{"formula": "PbHgSTe", "sg": "Pmm2", "xc": "DFT (PBEsol)", "remark": "doubtful: it relaxed to a cell whose proportions differ from the given one's by over 8%", "harmonic average of the effective mass of holes over crystal directions [m0]": 0.759}
{"formula": "CsLaSe₂", "sg": "P3̄m1", "xc": "DFT (PBEsol)", "harmonic average of the effective mass of holes over crystal directions [m0]": 0.626, "Hill shear modulus [GPa]": 16.42, "isotropic Young's modulus in the Voigt–Reuss–Hill (VRH) scheme [GPa]": 42.27, "elastic modulus C11 [GPa]": 57.69, "elastic modulus C12 [GPa]": 23.68}
{"formula": "ordered Ga₀.₅Al₀.₅As₀.₅Sb₀.₅", "sg": "P3m1", "xc": "DFT (PBEsol)", "remark": "doubtful: the gap is so narrow that the bands may be inverted", "harmonic average of the effective mass of holes over crystal directions [m0]": 0.127}
{"formula": "ScGaAl3N5", "sg": "Imm2", "xc": "TASK", "harmonic average of the effective mass of holes over crystal directions [m0]": 1.035}
{"formula": "NaLiMgS2", "sg": "I-4m2", "xc": "DFT (PBEsol)", "harmonic average of the effective mass of holes over crystal directions [m0]": 0.946}
{"formula": "Ag2Al2S3Te", "sg": "C2", "xc": "hybrid DFT (HSE06)", "remark": "doubtful", "harmonic average of the effective mass of holes over crystal directions [m0]": 1.200}
{"formula": "CsLi₂SbBr₆", "sg": "R3̄", "xc": "r2SCAN+D3(BJ)", "harmonic average of the effective mass of holes over crystal directions [m0]": 2.974}
{"formula": "Bi2TlO4F", "sg": "C2/m", "xc": "TASK", "remark": "doubtful", "harmonic average of the effective mass of holes over crystal directions [m0]": 2.044}
{"formula": "ZnCd3O8", "sg": "R-3", "xc": "DFT (r2SCAN)", "harmonic average of the effective mass of holes over crystal directions [m0]": 1.146, "highest Gamma-point phonon wavenumber of the calculated cell [cm⁻¹]": 901.8, "alloy formation enthalpy from the Pa3̄ parent compounds ZnO₂ and CdO₂ [meV atom⁻¹]": 19.28}
{"formula": "PbCdSe₂", "sg": "Pmc2₁", "xc": "OFR2", "harmonic average of the effective mass of holes over crystal directions [m0]": 0.590}
{"formula": "Y4GaAs5", "sg": "Imm2", "xc": "OFR2", "remark": "doubtful", "harmonic average of the effective mass of holes over crystal directions [m0]": 1.056}
{"formula": "KGeSb", "sg": "R3m", "xc": "DFT (PBEsol)", "harmonic average of the effective mass of holes over crystal directions [m0]": 0.249, "Hill shear modulus [GPa]": 18.39, "isotropic Young's modulus in the Voigt–Reuss–Hill (VRH) scheme [GPa]": 45.30, "elastic modulus C11 [GPa]": 61.41, "elastic modulus C12 [GPa]": 16.40}
{"formula": "LiBiTi2O6", "sg": "P4mm", "xc": "TASK", "harmonic average of the effective mass of holes over crystal directions [m0]": 0.617}
{"formula": "ordered PbZnSe₁.₅Te₀.₅", "sg": "R3m", "xc": "DFT (PBEsol)", "harmonic average of the effective mass of holes over crystal directions [m0]": 0.524}
{"formula": "KLiO", "sg": "F-43m", "xc": "DFT-LDA", "remark": "doubtful", "harmonic average of the effective mass of holes over crystal directions [m0]": 4.118}
{"formula": "AuAlSiSe4", "sg": "I-4", "xc": "vdW-DF3-opt1", "harmonic average of the effective mass of holes over crystal directions [m0]": 1.124, "Hill shear modulus [GPa]": 22.16, "isotropic Young's modulus in the Voigt–Reuss–Hill (VRH) scheme [GPa]": 57.01, "elastic modulus C11 [GPa]": 62.28, "elastic modulus C12 [GPa]": 32.40}
{"formula": "KLaSeTe", "sg": "R3m", "xc": "WC", "harmonic average of the effective mass of holes over crystal directions [m0]": 0.569}
{"formula": "Sc2Si2Se7", "sg": "C2/m", "xc": "SCAN+rVV10", "harmonic average of the effective mass of holes over crystal directions [m0]": 0.494}
{"formula": "AuCuHgSiS₄", "sg": "I4̄", "xc": "DFT (r2SCAN)", "harmonic average of the effective mass of holes over crystal directions [m0]": 0.274}
{"formula": "BiSc₃In₂N₆", "sg": "P3m1", "xc": "DFT (r2SCAN)", "harmonic average of the effective mass of holes over crystal directions [m0]": 0.640}
{"formula": "AgAl₃As₂Se₂", "sg": "P4̄m2", "xc": "rMS-RPBEl", "harmonic average of the effective mass of holes over crystal directions [m0]": 0.405}
{"formula": "CaSnSeO₆", "sg": "P312", "xc": "DFT (PBEsol)", "harmonic average of the effective mass of holes over crystal directions [m0]": 3.743, "Hill shear modulus [GPa]": 53.32, "isotropic Young's modulus in the Voigt–Reuss–Hill (VRH) scheme [GPa]": 137.3, "elastic modulus C11 [GPa]": 249.1, "elastic modulus C12 [GPa]": 118.8}
{"formula": "Al₂S₂Te", "sg": "I4₁md", "xc": "DFT (PBEsol)", "harmonic average of the effective mass of holes over crystal directions [m0]": 1.709, "Hill shear modulus [GPa]": 20.05, "isotropic Young's modulus in the Voigt–Reuss–Hill (VRH) scheme [GPa]": 48.51, "elastic modulus C11 [GPa]": 60.54, "elastic modulus C12 [GPa]": 9.23}
{"formula": "PbB₂S₃F₂", "sg": "P31m", "xc": "r2SCAN+rVV10", "remark": "doubtful", "harmonic average of the effective mass of holes over crystal directions [m0]": 0.541, "highest Gamma-point phonon wavenumber of the calculated cell [cm⁻¹]": 1020}
{"formula": "Na₂HfCl₂Br₄", "sg": "C2/m", "xc": "MVS", "remark": "doubtful", "harmonic average of the effective mass of holes over crystal directions [m0]": 2.761}
{"formula": "CaSr₂Br₆", "sg": "R3̄m", "xc": "DFT-LDA", "harmonic average of the effective mass of holes over crystal directions [m0]": 0.813}
{"formula": "Cd₃Be₃S₂Se₄", "sg": "P3m1", "xc": "r2SCAN+D3(BJ)-ATM", "harmonic average of the effective mass of holes over crystal directions [m0]": 0.522}
{"formula": "Zr₂Ru₃Sn", "sg": "P3̄m1", "xc": "DFT (r2SCAN)", "remark": "doubtful: the gap is so narrow that the bands may be inverted", "harmonic average of the effective mass of holes over crystal directions [m0]": 0.145}
{"formula": "Be2AsP7", "sg": "P1", "xc": "DFT (r2SCAN)", "harmonic average of the effective mass of holes over crystal directions [m0]": 1.071, "Hill shear modulus [GPa]": 43.48, "isotropic Young's modulus in the Voigt–Reuss–Hill (VRH) scheme [GPa]": 105.0, "Poisson's ratio from the Hill-averaged bulk and shear moduli": 0.207, "polycrystalline longitudinal sound velocity [km s⁻¹]": 6.377}
{"formula": "Ge5SnS4Se2", "sg": "P-3m1", "xc": "HISS", "remark": "doubtful: the gap is so narrow that the bands may be inverted", "harmonic average of the effective mass of holes over crystal directions [m0]": 0.054}
{"formula": "MgZn₂S₂Se", "sg": "Imm2", "xc": "SCAN+rVV10", "harmonic average of the effective mass of holes over crystal directions [m0]": 0.493}
{"formula": "In₅AlP₃As₃", "sg": "P3m1", "xc": "DFT (PBEsol)", "harmonic average of the effective mass of holes over crystal directions [m0]": 0.076, "Hill shear modulus [GPa]": 31.17, "isotropic Young's modulus in the Voigt–Reuss–Hill (VRH) scheme [GPa]": 80.36, "elastic modulus C11 [GPa]": 111.6, "elastic modulus C12 [GPa]": 43.05}